Calculated properties

HfCu2Zn (space group Fm-3m) by DFT (r2SCAN) → ε1 at 633 nm -6.0, imaginary part of the relative permittivity at 633 nm 16